perfect face-centred cubic Cu, (114) planes pulled apart along their normal at 0 K, in-plane lattice constrained, no shear, smallest repeat cell with slip ruled out, positive for tension / DFT-PBEsol / normal stress under 0% tensile strain: 0.1 GPa / normal stress under 3% tensile strain: 6.0 GPa / normal stress under 6% tensile strain: 10.8 GPa / normal stress under 9% tensile strain: 14.7 GPa / normal stress under 12% tensile strain: 17.8 GPa / normal stress under 15% tensile strain: 20.2 GPa